When ZrMn2 Laves phase (uniaxial [11-20] strain of +0.75%) is calculated with PBEsol, the electronic density of states near the Fermi level (within about 0.4 eV) is 1.294 states/eV per atom, the spin polarisation near the Fermi level is 12.35 %, the highest spin moment of any atom is 0.843 μB, the strain energy per atom is 0.260 meV per atom and the longitudinal stress in uniaxial tension (+) or compression (−) is 0.756 GPa.
We ran PBE on Zr2CuSe4 in Fd-3m and found that its electronic density of states near the Fermi level (within about 0.4 eV) is 0.379 states/eV per atom.
When Sn2CdO3 in P4/nmm is calculated with LDA, the electronic density of states near the Fermi level (within about 0.4 eV) is 0.208 states/eV per atom.
We ran rev-vdW-DF2 on Sb in P63/mmc (remark: doubtful) and found that its electronic density of states near the Fermi level (within about 0.4 eV) is 0.456 states/eV per atom.
We ran PBE+D3(BJ) on ordered W0.25Mo0.75Te2 in Pm (biaxially strained by +1.5% in the (001) plane) and found that its electronic density of states near the Fermi level (within about 0.4 eV) is 0.363 states/eV per atom, its strain energy per atom is 5.187 meV per atom and its avg. in-plane stress (+ = tension) is 2.313 GPa.
When HfNb2TiO8 in Pm is calculated with LAK, the electronic density of states near the Fermi level (within about 0.4 eV) is 0.432 states/eV per atom.
We ran PBEsol on TiVO4 in I-4m2 (started as Imm2) and found that its electronic density of states near the Fermi level (within about 0.4 eV) is 0.441 states/eV per atom, its spin polarisation near the Fermi level is 79.83 % and its highest spin moment of any atom is 0.673 μB.
We ran PBEsol on CoPt3Ni2Cu6 in Pmm2 (biaxially strained by -1.2% in the (100) plane) and found that its electronic density of states near the Fermi level (within about 0.4 eV) is 0.822 states/eV per atom, its spin polarisation near the Fermi level is -23.01 %, its highest spin moment of any atom is 1.596 μB, its strain energy per atom is 3.536 meV per atom and its avg. in-plane stress (+ = tension) is -3.583 GPa.
When MgTi2O4 in Fd-3m (at 5 GPa) is calculated with r2SCAN, the electronic density of states near the Fermi level (within about 0.4 eV) is 0.559 states/eV per atom.
We ran PBEsol on TaW3Si8 in Pmmm and found that its electronic density of states near the Fermi level (within about 0.4 eV) is 0.207 states/eV per atom.
We ran PBE on Co4Pt2TiNiAl8 in Imm2 (biaxially strained by +2% in the (001) plane) and found that its electronic density of states near the Fermi level (within about 0.4 eV) is 0.550 states/eV per atom, its strain energy per atom is 7.527 meV per atom and its avg. in-plane stress (+ = tension) is 4.528 GPa.
When ordered Al0.5In0.5 in P4/mmm is calculated with PBE+D3(BJ), the electronic density of states near the Fermi level (within about 0.4 eV) is 0.437 states/eV per atom.
When CsFeSe2 in Immm (magnetic ordering: ferromagnetic) is calculated with WC, the electronic density of states near the Fermi level (within about 0.4 eV) is 0.577 states/eV per atom, the spin polarisation near the Fermi level is 42.99 % and the highest spin moment of any atom is 2.341 μB.
We ran r2SCAN on LuFe6Ge3Si3 in P-6m2 (spin polarisation off) (remark: doubtful) and found that its electronic density of states near the Fermi level (within about 0.4 eV) is 1.181 states/eV per atom.
We ran PBEsol on ordered Ta0.5Nb0.5C in P-6 and found that its electronic density of states near the Fermi level (within about 0.4 eV) is 0.589 states/eV per atom.
When AuInI4 in R-3m is calculated with PBE+rVV10L, the electronic density of states near the Fermi level (within about 0.4 eV) is 0.800 states/eV per atom.
We ran PBE on ordered Ni2Ge0.25Si0.75 in Imm2 and found that its electronic density of states near the Fermi level (within about 0.4 eV) is 0.508 states/eV per atom.
When ZrTa2Nb3N6 in C2/m (at 4 GPa) is calculated with PBE, the electronic density of states near the Fermi level (within about 0.4 eV) is 0.425 states/eV per atom.
When Hf2WMo3N6 in P3m1 (uniaxial [0001] strain of -0.8%) is calculated with PBEsol, the electronic density of states near the Fermi level (within about 0.4 eV) is 0.389 states/eV per atom, the strain energy per atom is 1.337 meV per atom and the longitudinal stress in uniaxial tension (+) or compression (−) is -5.080 GPa.
When WReS4 in P21/m is calculated with LDA, the electronic density of states near the Fermi level (within about 0.4 eV) is 0.327 states/eV per atom.
We ran PBE on ordered Ta0.25Nb0.75Co3 in Pmm2 (uniaxial [010] strain of -3.6%) and found that its electronic density of states near the Fermi level (within about 0.4 eV) is 1.048 states/eV per atom.
When Bi2Se in P-3m1 is calculated with LDA, the electronic density of states near the Fermi level (within about 0.4 eV) is 0.499 states/eV per atom.
When Y3Pd4 in R-3 is calculated with r2SCAN, the electronic density of states near the Fermi level (within about 0.4 eV) is 0.483 states/eV per atom.
When SnZr2WS8 in P3m1 is calculated with LDA, the electronic density of states near the Fermi level (within about 0.4 eV) is 0.217 states/eV per atom.
When La3In4Ge in I4/mcm (biaxially strained by +1.5% in the (110) plane) is calculated with PBEsol, the electronic density of states near the Fermi level (within about 0.4 eV) is 0.616 states/eV per atom, the strain energy per atom is 2.112 meV per atom and the avg. in-plane stress (+ = tension) is 0.875 GPa.
When ZrNbN2 in R-3m is calculated with PBE, the electronic density of states near the Fermi level (within about 0.4 eV) is 0.370 states/eV per atom.
We ran WC on CoAg2Al2 in R-3m (magnetic ordering: ferromagnetic) and found that its electronic density of states near the Fermi level (within about 0.4 eV) is 0.535 states/eV per atom, its spin polarisation near the Fermi level is -18.16 % and its highest spin moment of any atom is 0.539 μB.
We ran PBE on Co2Ir2NiCu3 in P1 (+1.6% biaxial strain in (001), no Poisson relaxation) and found that its electronic density of states near the Fermi level (within about 0.4 eV) is 1.140 states/eV per atom, its spin polarisation near the Fermi level is -38.18 %, its highest spin moment of any atom is 1.864 μB, its strain energy per atom is 9.191 meV per atom and its avg. in-plane stress (+ = tension) is 7.085 GPa.
When Zr3AlC2 MAX phase in P63/mmc is calculated with PBE, the electronic density of states near the Fermi level (within about 0.4 eV) is 0.296 states/eV per atom.
We ran PBEsol on Cs2Rb2NCl in Pm and found that its electronic density of states near the Fermi level (within about 0.4 eV) is 0.256 states/eV per atom.
We ran WC on Hf3Nb3Al2C4 in P-3m1 and found that its electronic density of states near the Fermi level (within about 0.4 eV) is 0.318 states/eV per atom.
We ran LDA on ordered Ta0.5Nb0.5Al3 in C2/m and found that its electronic density of states near the Fermi level (within about 0.4 eV) is 0.169 states/eV per atom.